crystal, case, theory, remark, result
bare W(110) substrate, "ordered monolayer of the carboxylic acid C12H24O3 (R-COOH → RCOO* + ½ H2, R = 11-hydroxyundecyl), 4.72 molecules per nm², 1 per cell", BEEF-vdW on rev-vdW-DF2 geometries, "not checked against measurements; a carboxylate has bent over, and binds through its carbon too", energy of reaction per attached molecule starting from the unfunctionalised substrate and the gas (negative if downhill) -2.41 eV
bare Ag(111) substrate, "ordered monolayer of the phosphonic acid C12H11O3P (R-PO(OH)2 → RPO3H* + ½ H2, R = biphenyl-4-yl), 3.97 molecules per nm², 2 per cell", optB88-vdW on rev-vdW-DF2 geometries, not checked against measurements, energy of reaction per attached molecule starting from the unfunctionalised substrate and the gas (negative if downhill) -2.13 eV
bare Ir(111) substrate, "ordered monolayer of the amine C4H11N (R-NH2 → RNH2*, R = butyl), 5.24 molecules per nm², 1 per cell", r2SCAN+rVV10 on rev-vdW-DF2 geometries, not checked against measurements; a thicker slab probably binds a little more strongly, energy of reaction per attached molecule starting from the unfunctionalised substrate and the gas (negative if downhill) -1.38 eV
pristine (10-10) face of GaN, "ordered monolayer of the thiol C10H5F17S (R-SH → RS* + H*, R = 1H,1H,2H,2H-perfluorodecyl, H* on a surface anion), 2.03 molecules per nm², 1 per cell", BEEF-vdW on rev-vdW-DF2 geometries, not checked against measurements, energy of reaction per attached molecule starting from the unfunctionalised substrate and the gas (negative if downhill) -3.25 eV
"bare tetragonal SrTiO3(001), SrO-ended", "ordered monolayer of the carboxylic acid C11H5F17O2 (R-COOH → RCOO* + H*, R = 1H,1H,2H,2H-perfluorodecyl, H* on a surface anion), 2.2 molecules per nm², 2 per cell", r2SCAN+rVV10 on rev-vdW-DF2 geometries, not checked against measurements, energy of reaction per attached molecule starting from the unfunctionalised substrate and the gas (negative if downhill) -3.27 eV
pristine (110) face of NiAl, "ordered monolayer of the phosphonic acid C12H24F3O3P (R-PO(OH)2 → RPO3H* + ½ H2, R = 12,12,12-trifluorododecyl), 4.33 molecules per nm², 1 per cell", r2SCAN+rVV10 on rev-vdW-DF2 geometries, not checked against measurements, energy of reaction per attached molecule starting from the unfunctionalised substrate and the gas (negative if downhill) -3.36 eV; WF of the uncoated surface 4.90 eV
bare Rh(111) substrate, "ordered monolayer of the carboxylic acid C12H25NO2 (R-COOH → RCOO* + ½ H2, R = 11-aminoundecyl), 5.36 molecules per nm², 1 per cell", rev-vdW-DF2, not checked against measurements, energy of reaction per attached molecule starting from the unfunctionalised substrate and the gas (negative if downhill) -1.75 eV; SAM formation energy per area vs the unfunctionalized surface and gas-phase precursor (favorable when negative) -9.4 eV/nm²; WF of the uncoated surface 5.46 eV
bare Cu(100) substrate, "ordered monolayer of the alkyne C8H6 (R-C≡CH → RCC* + ½ H2, R = phenyl), 4.51 molecules per nm², 2 per cell", BEEF-vdW on rev-vdW-DF2 geometries, not checked against measurements, energy of reaction per attached molecule starting from the unfunctionalised substrate and the gas (negative if downhill) -0.78 eV; WF of the uncoated surface 4.73 eV
bare Pt(111) substrate, "ordered monolayer of the amine C4H11N (R-NH2 → RNH2*, R = butyl), 5 molecules per nm², 1 per cell", rev-vdW-DF2, not checked against measurements, energy of reaction per attached molecule starting from the unfunctionalised substrate and the gas (negative if downhill) -1.24 eV; SAM formation energy per area vs the unfunctionalized surface and gas-phase precursor (favorable when negative) -6.2 eV/nm²; WF of the uncoated surface 5.99 eV
bare Co(0001), "ordered monolayer of the carboxylic acid C7H5F9O2 (R-COOH → RCOO* + ½ H2, R = 1H,1H,2H,2H-perfluorohexyl), 3.81 molecules per nm², 2 per cell", optB88-vdW on rev-vdW-DF2 geometries, not checked against measurements, energy of reaction per attached molecule starting from the unfunctionalised substrate and the gas (negative if downhill) -1.78 eV
bare rutile GeO2(110), "ordered monolayer of the alcohol C10H5F17O (R-OH → RO* + H*, R = 1H,1H,2H,2H-perfluorodecyl, H* on a surface anion), 2.24 molecules per nm², 2 per cell", BEEF-vdW on rev-vdW-DF2 geometries, not checked against measurements; sensitive to the slab's thickness, energy of reaction per attached molecule starting from the unfunctionalised substrate and the gas (negative if downhill) -1.82 eV
pristine (110) face of RuAl, "ordered monolayer of the amine C8H19N (R-NH2 → RNH2*, R = octyl), 5.32 molecules per nm², 2 per cell", r2SCAN+rVV10 on rev-vdW-DF2 geometries, not checked against measurements; r2SCAN+rVV10's magnetism here may be an artefact, energy of reaction per attached molecule starting from the unfunctionalised substrate and the gas (negative if downhill) -1.59 eV; WF of the uncoated surface 4.81 eV
"bare WC(0001), ending in W", "ordered monolayer of the phosphonic acid C18H39O3P (R-PO(OH)2 → RPO3H* + ½ H2, R = octadecyl), 4.55 molecules per nm², 1 per cell", r2SCAN+rVV10 on rev-vdW-DF2 geometries, not checked against measurements, energy of reaction per attached molecule starting from the unfunctionalised substrate and the gas (negative if downhill) -4.49 eV; WF of the uncoated surface 5.15 eV
bare rutile SnO2(110), "ordered monolayer of the phosphonic acid C4H11O3P (R-PO(OH)2 → RPO3H* + H*, R = butyl, H* on a surface anion), 4.66 molecules per nm², 2 per cell", rev-vdW-DF2, "not checked against measurements; sensitive to the slab's thickness; not every molecule is bonded to the surface; protons moved, so the layer isn't quite the equation's product", energy of reaction per attached molecule starting from the unfunctionalised substrate and the gas (negative if downhill) -2.82 eV; SAM formation energy per area vs the unfunctionalized surface and gas-phase precursor (favorable when negative) -13.1 eV/nm²
bare Re(0001) substrate, "ordered monolayer of the amine C8H19N (R-NH2 → RNH2*, R = octyl), 4.36 molecules per nm², 2 per cell", BEEF-vdW on rev-vdW-DF2 geometries, not checked against measurements, energy of reaction per attached molecule starting from the unfunctionalised substrate and the gas (negative if downhill) -1.04 eV; WF of the uncoated surface 5.23 eV
bare rutile TiO2(110), "ordered monolayer of the thiol C11H24S (R-SH → RS* + H*, R = undecyl, H* on a surface anion), 5.23 molecules per nm², 2 per cell", BEEF-vdW on rev-vdW-DF2 geometries, "not checked against measurements; sensitive to the slab's thickness; not every molecule is bonded to the surface; protons moved, so the layer isn't quite the equation's product", energy of reaction per attached molecule starting from the unfunctionalised substrate and the gas (negative if downhill) -0.99 eV